DFT results

| Crystal | System | Theory | Remark | Site-to-site variation (1σ) in the O 1s core-level shift across 32 sites [eV] |
|---|---|---|---|---|
| underdense amorphous InGaZnO4 of density 4.75 g/cm³ | O atom (of those within 4 Å) whose 1s level changes most at interstitial H (charge -1) | LAK ΔSCF on r²SCAN geometries | not checked against measurements; a learned potential made the glass; some sites aren't minima in HSE06; some sites include a lasting rearrangement of the glass; most sites probably have a lower form | 0.48 |